| formula | symmetry | system | functional | remark | result |
|---|---|---|---|---|---|
| gallium antimonide (GaSb) | - | Ge on the Ga site, charge +1 | HSE06 | - | Ge-Sb bond length (4 nearest Sb atoms) 2.66 Å; force constant k of the Ge–Sb stretch (4 nearest Sb atoms) 5.7 eV/Å² |
| an isolated pair of neutral K atoms | - | lowest electronic state found, the interaction energy over the bare nuclei's repulsion | scalar-relativistic r2SCAN | not checked against measurements | ratio of the interatomic potential to the unscreened nuclear Coulomb repulsion at 1.8 Å 0.00259; ratio of the interatomic potential to the unscreened nuclear Coulomb repulsion at 2 Å 0.00153; ratio of the interatomic potential to the unscreened nuclear Coulomb repulsion at 2.2 Å 0.000920; ratio of the interatomic potential to the unscreened nuclear Coulomb repulsion at 2.4 Å 0.000566; ratio of the interatomic potential to the unscreened nuclear Coulomb repulsion at 2.6 Å 0.000340; ratio of the interatomic potential to the unscreened nuclear Coulomb repulsion at 2.8 Å 0.000175 |
| amorphous InGaZnO4 with 6.9 OH groups/nm² | - | surface Zn atom (bonded to 4 O; 1.0 Å below the adsorbate-free surface's top heavy atom; one of 2 alike) beside intact adsorbed SiF4, coverage 0.86 per nm² | HSE06 ΔSCF on r2SCAN+rVV10 geometries | its lab check passed, but had no case like this; one small patch, and a learned potential made the glass; the surface is metastable, as it has a lower form; its calibration, in a metal, may not carry over; a bond of the surface opens | Zn 2p3/2 binding energy (referenced to the vacuum level of the adsorbate-free surface, calibrated to one measured line) 1026.46 eV |
| hcp Ru(0001) / C54 TiSi2(001) junction | - | listed from the bottom up, matched at 3:1 surface cells, strained by up to 1%, close-packed rows parallel, with a the shortest axis and c the longest | r²SCAN | an idealized interface | lower ruthenium net Bader charge per unit area -5.2 e/nm²; Bader-partitioned net charge per unit area of the upper TiSi2 5.2 e/nm² |
| α-cristobalite SiO2(101) with 4.9 Q³ silanols per nm² | - | inhibitor layer of (dimethylamino)trimethylsilane (bound by SiMe3(NMe2) + H* → SiC3H9* + C2H7N), 1.63 nm² cell | rev-vdW-DF2//r2SCAN+rVV10 | r2SCAN+rVV10 missed its lab check on layers' densities and losses | saturation coverage, until sites run out or further molecules gain over 0.5 eV less than the first 2.5 molecules per nm² |
| clean silicon (100) surface with p(2×2) dimer buckling | - | band of the scissor of CH2 bonded to C and N (mixed with the antisymmetric deformation of CH3 bonded to C; antisymmetric deformation of CH3 bonded to N; 2 modes per cell) at the reacting site after the step Hf(NEtMe)4 → Hf(NEtMe)3* + NEtMe*, 1.2 nm² cell | PBEsol | not checked against measurements; the product may have lower forms; rough, from few k-points | I_IR per cell (in-plane, x + y) 41 km/mol |
| Ta- and N-doped o-Hf0.5Zr0.5O2 (Pca2₁), Ta on 3.12% of cation sites and N on 1.56% of anion sites | - | stress-free, one quasi-random Zr16Hf15TaO63N cell | r²SCAN | not checked against measurements | mean electronic dielectric constant 4.96 |
| N dangling bond with three Al back bonds close to the interface of Al2O3 on (0001) Al0.25Ga0.75N | - | 1.3 Å into the Al0.25Ga0.75N from interface 2, the N face, (000-1), of Al0.25Ga0.75N against Al2O3 | r²SCAN | one site in one model; the same calculation in HSE06 failed its lab check on Si and SiC | E(+1/0) − E_V, with E_V of Al0.25Ga0.75N 0.16 eV; E(0/-1) − E_V, with E_V of Al0.25Ga0.75N 0.99 eV |
| 6-atom nickel nucleus on the clean GaN(10-10) surface | - | lowest form found, unreacted with the surface | HSE06+D3(BJ)//r2SCAN+rVV10 | the same calculation in r2SCAN+rVV10 missed its lab check; the program warned about an electronic state; the flat form isn't level | energy gain per atom on clustering of isolated adatoms (positive if clustering is favorable) 0.60 eV; mean adsorption energy per atom relative to free atoms (positive = exothermic) 3.08 eV; binding energy relative to separate adsorbed clusters of 4 and 2 atoms (positive if bound) 0.55 eV |
| isolated neutral K–Te diatomic system | - | lowest electronic state found, the interaction energy over the bare nuclei's repulsion | scalar-relativistic r2SCAN | not checked against measurements | ratio of the interatomic potential to the unscreened nuclear Coulomb repulsion at 0.25 Å 0.179; ratio of the interatomic potential to the unscreened nuclear Coulomb repulsion at 0.3 Å 0.142; ratio of the interatomic potential to the unscreened nuclear Coulomb repulsion at 0.35 Å 0.111; ratio of the interatomic potential to the unscreened nuclear Coulomb repulsion at 0.4 Å 0.0896; ratio of the interatomic potential to the unscreened nuclear Coulomb repulsion at 0.45 Å 0.0734; ratio of the interatomic potential to the unscreened nuclear Coulomb repulsion at 0.5 Å 0.0612 |
| gas-phase EI fragmentation pathway Al(CF3)Cl + e⁻ → [AlCl]⁺ + CF3 + 2e⁻ | - | - | ωB97M-V//ωB97X-D3(BJ) | not checked against measurements | thermodynamic threshold (T = 0 K) 10.47 eV |
| Gd-doped m-ZrO2 (P21/c), 6.25 cat% Gd, with 1.56% compensating O vacancies | - | clamped to the polar phase's (001) plane at 0% biaxial strain, in its own lowest orientation, one quasi-random Zr30Gd2O63 cell | PBEsol | not checked against measurements | relative energy with respect to the ferroelectric Pca2_1 film -33.1 meV per formula unit |
| amorphous indium gallium zinc oxide with an atomic ratio of In:Ga:Zn = 4:1:1 | - | O atom (neighbours Ga at 1.82 Å (which has 4 O), In at 2.11 Å (6 O), In at 2.34 Å (6 O)), defect-free, quenched sample 3, 1 eV broadening, energy scale calibrated to ZnO's measured peak | r2SCAN with a full core hole | such values missed their lab check; a learned potential made the glass | oxygen K-edge XAS onset (0.25 Mb cross-section threshold) 531.44 eV; centre of gravity of the oxygen K-edge X-ray absorption spectrum over 528–548 eV 538.29 eV; energy position of peak 1 of 3 in the O K-edge X-ray absorption near-edge structure 533.3 eV; O K-edge absorption peak energy (2nd of 3 peaks) 537.7 eV; E_peak (O K-edge absorption, peak 3 of 3) 545.5 eV |
| the gas-phase dissociative electron attachment e⁻ + MoOF4 → MoF4⁻ + O | - | - | CCSD(T)//ωB97X-D3(BJ) | not checked against measurements; a large triples correction | thermodynamic threshold (T = 0 K) 3.47 eV |
| AbC BaC structure of the antiparallel (AP) bilayer with PtSe2 above SnS2 | - | sites lettered from the bottom, anions in capitals, strained to a common lattice | LDA | not checked against measurements; rough, as the gap is nearly or fully closed | E_tot − E_tot(AbC AcB stacking) 15.26 meV per unit cell; vertical separation between the closest atomic planes of neighboring layers 2.756 Å; potential step (top vacuum minus bottom vacuum) -159.0 mV; interlayer shear mode (SM) frequency for rigid layers 19.7 cm^-1; layer-breathing mode (LBM) frequency for rigid layers 28.6 cm^-1 |
| amorphous HfO2 with 6.7 OH/nm² | - | reaction O-H* + HfCp2Me2 → O-Hf(C5H5)Me2* + CpH (HfCp2Me2 = bis(cyclopentadienyl)dimethylhafnium) at a full inhibitor layer of butanethiol (bound by BuSH + OH* → C4H9S* + H2O; 3.3 per nm²), less one molecule per cell,, 1.19 nm² cell, gas at 10 Pa | transition-state theory on r2SCAN+rVV10 | not checked against measurements; one patch of a glass that a learned potential made; with estimated vibrations | log10 of the pre-exponential factor for the reaction from the adsorbed state in s⁻¹ at 250 °C 11.3; log k (base 10, k in s⁻¹) for the surface reaction from the adsorbed state at 250 °C 0.2 |
| tantalum disilicide (TaSi2) | P6_222, #180 | 0.2 at.% excess Ta | PBEsol + transition-state theory with r2SCAN vibrations | the same calculation in r2SCAN missed its lab check on diffusion in compounds; a lower path may exist | in-plane (basal) diffusion activation energy Q at 300 °C for net transport of entire formula units (not tracer diffusion) 2.28 eV; common logarithm of the basal-plane net-transport diffusivity (not the tracer value) of whole formula units in cm²/s at 100 °C -34.9; common logarithm of the basal-plane net-transport diffusivity (not the tracer value) of whole formula units in cm²/s at 300 °C -24.1; common logarithm of the basal-plane net-transport diffusivity (not the tracer value) of whole formula units in cm²/s at 400 °C -21.2 |
| Cu | Fm-3m | averaged over orientations, single crystal with fully diffuse surfaces | PBEsol + a Boltzmann size-effect model | not checked against measurements | electrical resistivity at T = 295 K for a square cross-section interconnect line with 5 nm width 14.4 μΩ·cm; electrical resistivity at T = 295 K for a square cross-section interconnect line with 10 nm width 8.03 μΩ·cm; electrical resistivity at T = 295 K for a square cross-section interconnect line with 20 nm width 4.81 μΩ·cm; electrical resistivity at T = 295 K for a square cross-section interconnect line with 50 nm width 2.85 μΩ·cm |
| Al-terminated Cmmm Al2Ti(010) with a flat, clean surface | - | cut with its top layer 1.89 Å above the next (Ti) layer, primitive surface cell, with the a axis shorter than b | r²SCAN | not checked against measurements | electron band-switching probability on reflection 0.02 |
| HZO (HfZrO4) | Pc, #7 | S on the O site, polar orthorhombic phase, Hf and Zr in alternate (001) planes, charge 0, on the O site with 2 Hf at 2.04 to 2.14 Å and 1 Zr at 2.17 Å | r²SCAN | such values missed their lab check | O 1s BE shift vs. defect-free bulk in the initial-state approximation (single atom 3.1 Å from the defect centre, higher-valued of 2 environments at this distance) 0.11 eV; initial-state contribution to the O 1s XPS binding-energy shift from the pristine crystal, averaged over 2 atoms 3.2 Å from the defect centre 0.01 eV; initial-state ΔBE(O 1s) vs. defect-free crystal (single atom at r = 3.9 Å from defect center) 0.14 eV; initial-state ΔBE(O 1s) vs. defect-free crystal (single atom at r = 4.1 Å from defect center) 0.15 eV; initial-state ΔBE(O 1s) vs. defect-free crystal (single atom at r = 4.2 Å from defect center) 0.21 eV; initial-state ΔBE(O 1s) vs. defect-free crystal (single atom at r = 4.3 Å from defect center) 0.16 eV |
| dipolar dissociation (DD) channel e⁻ + ZrF2(NH2) → F⁻ + [ZrF(NH2)]⁺ + e⁻ (gas phase) | - | - | PBE0-D3(BJ)//ωB97X-D3(BJ) | not checked against measurements | thermodynamic threshold (T = 0 K) 10.14 eV |
| PO/Ir(111) adsorption system | - | - | r2SCAN+rVV10//rev-vdW-DF2 | the same calculation in rev-vdW-DF2 missed its lab check | E_f [H2O(g)/PH3(g)/H2(g) reference] -2.45 eV |
| MgO | Fm-3m | As on Mg's site, charge +1, no free-carrier scattering, 1e20 defects/cm³ | r2SCAN + T-matrix and Boltzmann transport | this method missed its lab check on dopants that give free carriers; the defect's scattering is probably a little low | avg. phonon-defect scattering rate (ΔIFC only, f = 2 THz) 0.042 ns⁻¹; avg. phonon-defect scattering rate (ΔIFC only, f = 3 THz) 0.29 ns⁻¹; avg. phonon-defect scattering rate (ΔIFC only, f = 4 THz) 1.7 ns⁻¹; avg. phonon-defect scattering rate (ΔIFC only, f = 6 THz) 150 ns⁻¹; avg. phonon-defect scattering rate (ΔIFC only, f = 8 THz) 64 ns⁻¹; avg. phonon-defect scattering rate (ΔIFC only, f = 12 THz) 130 ns⁻¹ |
| O vacancy in amorphous Ga–Zn–O with a cation ratio Ga:Zn of 1:5 | - | mean over samples | DD-PBE0 | a learned potential made the glass; not checked against measurements | (+2/0) charge transition level below the conduction band minimum, between the most stable site of each charge state 0.51 eV |
| gas-phase reaction SiMe3(Me-amd) → SiMe2(Me-amd) + Me | - | Me-amd: N,N'-dimethylacetamidinato | PBE0-D3(BJ) | - | length of the Si-C bond to the dissociating ligand before dissociation 1.880 Å; summed Wiberg-Mayer bond order to the departing ligand 0.87; relaxed bond stiffness (inverse compliance) of the bond being cleaved 274 N/m; net Bader charge on the leaving group in the reactant -0.72 e; electronic bond dissociation energy without fragment relaxation 428 kJ mol⁻¹ |
| gaseous HfHCl2 | - | name: dichlorohydridohafnium | binary-encounter-Bethe (BEB) theory on Hartree-Fock orbitals with an ωB97M-V threshold | not checked against measurements; Hartree-Fock's electronic state may differ from DFT's | peak total electron-impact ionisation cross-section 10.9 Å²; E(σ_max) for electron-impact ionization 67 eV |
| F-terminated amorphous Al2O3 (7.2 F nm⁻²) | - | reaction aniline → NHPh* + H* (by N-H scission), 1.11 nm² cell | rev-vdW-DF2//r2SCAN+rVV10 | not checked against measurements; one patch of a glass that a learned potential made; the slab has a lower form | reaction energy from the separated reactants to the adsorbed products -0.31 eV |
| vacancy-compensated Sc-doped Pca2₁ HfO2, Sc on 6.25% of cation sites and vacancies on 1.56% of O sites | - | stress-free, one quasi-random Hf30Sc2O63 cell, uniform polarization reversal through the tetragonal structure | PBEsol | not checked against measurements | ferroelectric switching barrier 62.4 meV per formula unit; energy difference between the reversed and initial states at fixed dopant positions 5.3 meV per formula unit; P_s = ΔP/2 along the c axis 50.7 μC/cm² |
| gaseous MoCpMe(CO) | - | name: carbonyl(cyclopentadienyl)(methyl)molybdenum | r2SCAN-D4//ωB97X-D3(BJ) | a ground state's spin is unsure | electronic energy of the singlet state with respect to the triplet state 0.21 eV; electronic energy of the S = 2 state relative to the S = 1 state 0.34 eV |
| sinoite (disilicon dinitride oxide) | - | complex formed by a Si-site vacancy and an O-on-N antisite defect, charge -2, spin 1/2, about C1 symmetry, nucleus: Si with 2 O at 1.65 to 1.67 Å and 2 N at 1.66 to 1.75 Å, part of the defect, 1.66 Å from the atom with the most spin | r2SCAN on HSE06 geometries | - | net unpaired spin inside the atomic Voronoi polyhedron 0.007 electrons |
| amorphous indium gallium zinc oxide with an atomic ratio of In:Ga:Zn = 1:3:6 | - | O atom (neighbours Ga at 1.84 Å (which has 4 O), Zn at 2.11 Å (4 O), Zn at 2.17 Å (4 O), In at 2.19 Å (5 O)), defect-free, quenched sample 1, 1 eV broadening, energy scale calibrated to ZnO's measured peak | r2SCAN with a full core hole | not checked against measurements; a learned potential made the glass | cross section at the 1st of 2 maxima in the O K-edge NEXAFS spectrum 1.04 Mb; σ_abs at O K-edge peak 2 of 2 0.93 Mb |
| gas-phase oxidative-addition pathway from Co(CO)3 + NH3 to CoH(NH2)(CO)3 | - | - | ωB97M-V//ωB97X-D3(BJ) | - | Eckart tunneling correction factor for the highest transition state at 100 °C 2; Eckart tunneling correction factor for the highest transition state at 200 °C 1.5; Eckart tunneling correction factor for the highest transition state at 300 °C 1.3; Eckart tunneling correction factor for the highest transition state at 400 °C 1.2 |